Calculated properties

When Sc₂O [P6₃mc, #186] is calculated with BEEF-vdW, the DOS near E_F (about ±0.2 eV) is 0.996 states/eV per atom.

When Sc₃SeS [P2/m, #10] (at the lattice parameters of In₃SeS) is calculated with vdW-DF3-opt2, the DOS near E_F (about ±0.2 eV) is 0.949 states/eV per atom.

We ran rMS-RPBEl on ZrNiSi [P4/nmm, #129] and found that its DOS near E_F (about ±0.2 eV) is 0.573 states/eV per atom.

We ran optB88-vdW on PtI₂Br₂ [P2/m, #10] and found that its DOS near E_F (about ±0.2 eV) is 0.753 states/eV per atom.

We ran PBEsol+SOC on WVS3Se [P3m1] and found that its DOS near E_F (about ±0.2 eV) is 0.375 states/eV per atom, its maximum spin magnetic moment on a single atom is 0.664 μ_B and its maximum on-site orbital magnetic moment (absolute value) is 0.003 μ_B.

We ran SOGGA11 on ordered YTiGe₀.₅Si₀.₅ [P4mm, #99] and found that its DOS near E_F (about ±0.2 eV) is 0.997 states/eV per atom.

When Au₂AgZn [P4/mmm, #123] is calculated with DFT (r2SCAN), the DOS near E_F (about ±0.2 eV) is 0.264 states/eV per atom and the Fermi-surface average of v_F is 11.21 10⁵ m/s.

When ordered Ta₀.₅Nb₀.₅Mo [Pm, #6] is calculated with hybrid DFT (HSE06), the DOS near E_F (about ±0.2 eV) is 0.599 states/eV per atom and the Fermi-surface average of v_F is 6.198 10⁵ m/s.

We ran HSEsol on NbAu₄ [I4/m, #87] ([001] axis strained by -2.4%, remaining dimensions unchanged) and found that its DOS near E_F (about ±0.2 eV) is 0.620 states/eV per atom, its elastic strain energy is 7.976 meV per atom and its σ (uniaxial, tension positive) is -6.383 GPa.

We ran HSE12s on YNi₂GeP [I4mm, #107] (at the lattice parameters of YRu₂GeP) and found that its DOS near E_F (about ±0.2 eV) is 0.326 states/eV per atom.

When Pt₃Zn [I4/mmm, #139] is calculated with optB88-vdW, the DOS near E_F (about ±0.2 eV) is 1.174 states/eV per atom and the Fermi-surface average of v_F is 2.488 10⁵ m/s.

When MgHfPd₂ [Fm-3m, #225] (+3% equibiaxial strain in (111), other strain components zero) is calculated with r2SCAN-L, the DOS near E_F (about ±0.2 eV) is 0.613 states/eV per atom, the Fermi-surface average of v_F is 5.849 10⁵ m/s, the elastic strain energy is 25.95 meV per atom and the average in-plane stress (σ_xx + σ_yy)/2 (tensile > 0) is 7.718 GPa.

We ran r2SCAN+SOC on Ta₃TiVN₅ [P3m1, #156] and found that its DOS near E_F (about ±0.2 eV) is 0.285 states/eV per atom.

We ran DFT (r2SCAN) on Mg₂Pb₃ [R-3m, #166] (+1.2% [0001]/[11-20] shear strain) and found that its DOS near E_F (about ±0.2 eV) is 0.466 states/eV per atom, its elastic strain energy is -0.534 meV per atom and its shearing stress is -0.285 GPa.

We ran DFT (PBEsol) on MoRhNi [P6₃/mmc, #194] and found that its DOS near E_F (about ±0.2 eV) is 1.626 states/eV per atom, its spin polarization around the Fermi energy is 10.71 %, its VRH shear modulus G is 43.49 GPa, its Hill Young's modulus E_H is 123.8 GPa, its single-crystal elastic constant C11 is 357.4 GPa and its single-crystal elastic constant C12 is 316.3 GPa.

When YC₆ [R-3m, #166] (at the lattice parameters of CaC₆) is calculated with vdW-DF3-opt1, the DOS near E_F (about ±0.2 eV) is 0.231 states/eV per atom.

We ran hybrid DFT (HSE06) on TiRu₂RhAl₂ [Cmmm, #65] ([010] axis strained by +2.4%, remaining dimensions unchanged) and found that its DOS near E_F (about ±0.2 eV) is 0.243 states/eV per atom, its elastic strain energy is 9.060 meV per atom and its σ (uniaxial, tension positive) is 8.806 GPa.

When Ta₂Ti₂Ir₃Rh [Fmmm, #69] (at the lattice parameters of Ta₂Mn₂Ir₃Rh) is calculated with hybrid DFT (HSE06), the DOS near E_F (about ±0.2 eV) is 0.639 states/eV per atom.

When La₂RuGaSb [P4/mmm, #123] is calculated with hybrid DFT (HSE06), the DOS near E_F (about ±0.2 eV) is 0.248 states/eV per atom.

When Mg₂TiTaN₄ [P2/m, #10] is calculated with DFT (r2SCAN), the DOS near E_F (about ±0.2 eV) is 0.245 states/eV per atom.

We ran DFT (r2SCAN) on WV₂B₆ [P6/mmm, #191] and found that its DOS near E_F (about ±0.2 eV) is 0.395 states/eV per atom.

We ran vdW-DF2 on RuTiAl [I4mm, #107] and found that its DOS near E_F (about ±0.2 eV) is 1.194 states/eV per atom, its Fermi-surface average of v_F is 1.738 10⁵ m/s, its spin polarization around the Fermi energy is -4.25 % and its maximum spin magnetic moment on a single atom is 0.307 μ_B.

When PdAgAl2 [P4/mmm] is calculated with DFT (r2SCAN), the DOS near E_F (about ±0.2 eV) is 0.203 states/eV per atom, the Fermi-surface average of v_F is 12.15 10⁵ m/s, the isotropically averaged Drude plasma energy is 7.360 eV, the ω_p (basal plane) is 7.417 eV, the c-axis Drude plasma frequency is 7.245 eV and the directionally averaged resistivity–mean free path product is 11.56 10⁻¹⁶ Ω m².

We ran DFT (r2SCAN) on Nb4W [I4/m] (+0.75% biaxial strain in the (001) plane) and found that its DOS near E_F (about ±0.2 eV) is 1.137 states/eV per atom, its elastic strain energy is 1.449 meV per atom and its average in-plane stress (σ_xx + σ_yy)/2 (tensile > 0) is 1.598 GPa.

When HfTiNbZn [P4mm] is calculated with HSEsol, the DOS near E_F (about ±0.2 eV) is 0.899 states/eV per atom and the Fermi-surface average of v_F is 3.924 10⁵ m/s.

When TiAg₂In [F-43m, #216] is calculated with hybrid DFT (HSE06), the DOS near E_F (about ±0.2 eV) is 0.491 states/eV per atom and the Fermi-surface average of v_F is 4.082 10⁵ m/s.

When BaCdAgGe₂ [I-4m2, #119] is calculated with DFT (PBEsol), the DOS near E_F (about ±0.2 eV) is 0.271 states/eV per atom, the VRH shear modulus G is 35.79 GPa, the Hill Young's modulus E_H is 89.70 GPa, the single-crystal elastic constant C11 is 107.0 GPa, the single-crystal elastic constant C12 is 29.46 GPa and the single-crystal elastic constant C13 is 44.42 GPa.

When CdNbPt₂ [P4/mmm, #123] is calculated with DFT (PBEsol), the DOS near E_F (about ±0.2 eV) is 0.405 states/eV per atom and the Fermi-surface average of v_F is 6.282 10⁵ m/s.

We ran DFT-LDA on AuZn [Pnma, #62] and found that its DOS near E_F (about ±0.2 eV) is 0.286 states/eV per atom.

When Mg₂ScAl [P4/mmm, #123] is calculated with MVS, the DOS near E_F (about ±0.2 eV) is 0.476 states/eV per atom and the Fermi-surface average of v_F is 5.934 10⁵ m/s.

We ran DFT (r2SCAN) on TiNbRu₃Ga [Amm2, #38] (uniaxial strain ε = -1.5% along [001]) and found that its DOS near E_F (about ±0.2 eV) is 0.171 states/eV per atom, its elastic strain energy is 2.936 meV per atom and its σ (uniaxial, tension positive) is -4.297 GPa.

When Zr₂RuSi₂ [Immm, #71] ([001] axis strained by +1%, remaining dimensions unchanged) is calculated with DFT (r2SCAN), the DOS near E_F (about ±0.2 eV) is 0.519 states/eV per atom, the elastic strain energy is 1.680 meV per atom and the σ (uniaxial, tension positive) is 3.145 GPa.